Simulation summary

| Crystal | Symmetry | System | Theory | Remark | Result |
|---|---|---|---|---|---|
| NaICl2 | P6_3/mmc | - | PBEsol | - | energy of formation -1.09 eV/atom |
| CdInSbS | R3m | - | HSE06 | - | calculated smallest direct gap 0.274 eV |
| Ba4Sr4Ca5 | I4/m | - | AM05 | doubtful: it includes the strain energy of another functional's geometry | energy of formation 0.12 eV/atom |
| Sc4Ru3Fe (100) surface | I4/mmm | 6.7-Å-thick slab | HSE06 | - | work function 4.05 eV |